Calculated properties

crystal & symmetry & system & functional & result \\
\hline
tetragonal GeSi5 & I-4m2 & - & PET-OMat-S (machine-learned potential) & elastic stiffness c44 69.82 GPa \\
In2GaAs3 & I-4m2 & on the lattice of In2GaP3 & PET-MAD-S 1.6 (machine-learned potential) & elastic stiffness c44 40.08 GPa; Poisson's ratio from the Hill-averaged bulk and shear moduli 0.360; longitudinal sound velocity vl (polycrystalline) 4.651 km/s; transverse acoustic velocity vT in polycrystalline form 2.178 km/s; ΘD (elastic) 253.8 K \\
tetragonal GaBAs2 & P-4m2 & - & PET-OMAD-S (machine-learned potential) & elastic stiffness c44 68.95 GPa; Poisson's ratio from the Hill-averaged bulk and shear moduli 0.244; HV (empirical estimate) 8.605 GPa; longitudinal sound velocity vl (polycrystalline) 5.600 km/s; transverse acoustic velocity vT in polycrystalline form 3.257 km/s; ΘD (elastic) 412.0 K \\
CdZnS2 & P3m1 & - & Stillinger-Weber (force field) & elastic stiffness c44 31.85 GPa; Poisson's ratio from the Hill-averaged bulk and shear moduli 0.292; longitudinal sound velocity vl (polycrystalline) 5.360 km/s; transverse acoustic velocity vT in polycrystalline form 2.907 km/s; ΘD (elastic) 343.8 K \\
tetragonal Cs2CuAlCl6 & P4/mmm & - & PET-OMAD-S (machine-learned potential) & elastic stiffness c44 16.45 GPa \\
rhombohedral KYF4 & R-3m & - & PET-MAD-S 1.6 (machine-learned potential) & elastic stiffness c44 28.62 GPa; Poisson's ratio from the Hill-averaged bulk and shear moduli 0.274; longitudinal sound velocity vl (polycrystalline) 5.216 km/s; transverse acoustic velocity vT in polycrystalline form 2.910 km/s; ΘD (elastic) 384.0 K \\
tetragonal GdV2Ge2 & I4/mmm & - & PET-OMat-S (machine-learned potential) & elastic stiffness c44 85.58 GPa; Poisson's ratio from the Hill-averaged bulk and shear moduli 0.311 \\
rhombohedral Ga4AlP5 & R3m & - & SevenNet-0+D3(BJ) (machine-learned potential) & elastic stiffness c44 23.84 GPa; Poisson's ratio from the Hill-averaged bulk and shear moduli 0.347; HV (empirical estimate) 4.106 GPa; longitudinal sound velocity vl (polycrystalline) 5.531 km/s; transverse acoustic velocity vT in polycrystalline form 2.677 km/s; ΘD (elastic) 329.1 K \\